Simulation summary

InGaAlP3 in C2221, Cd substituting for Ga, 1 in 4 by DFT-PBEsol -> calculated largest spacing between adjacent energy levels near the Fermi level 1.356 eV, calculated HOMO-LUMO gap 0.000 eV
PtPdSr in Imma by DFT-r2SCAN -> theoretical density 10.70 g/cm3, mean distance to the closest neighbouring atom 2.923 Å, cell parameter a 5.514 Å, cell parameter along the b axis 5.567 Å, cell parameter along the c axis 7.866 Å, mean separation ⟨d⟩ between platinum and its 6 closest neighbors 2.770 Å
α-cristobalite SiO2 in P41212, (001) surface, 8.8 Å film by DFT-PBEsol -> ionization potential 8.09 eV; vs measured: SiO2 (amorphous): ionisation energy = 9.4 eV
B8 magnesium telluride, (10-10) surface plane, thickness t = 14.5 Å by DFT-PBEsol -> surface energy γ 0.51 J m⁻²